Simulation summary

Ge4 P4 Ru1 (P1) | PET-MAD-S 1.6 (machine-learned potential) | E_f: -0.3 eV per atom